DFT results

SiF4 on the Si-terminated (10-12) surface of NbSi2 by rev-vdW-DF2 → maximum F-Si bond length within the adsorbate 1.58 Å
SiHF3 adsorbed on W(110) by rev-vdW-DF2 (remark: some starts fell apart, so it may be short-lived) → maximum F-Si bond length within the adsorbate 1.59 Å, adsorbate Si–H bond length 1.47 Å
SiF4 adsorbed on Si-terminated ZrSi2(021) (axes c < a < b) by rev-vdW-DF2 → maximum F-Si bond length within the adsorbate 1.58 Å
SiF4 on the Si-terminated (10-12) surface of TaSi2 by rev-vdW-DF2 → maximum F-Si bond length within the adsorbate 1.58 Å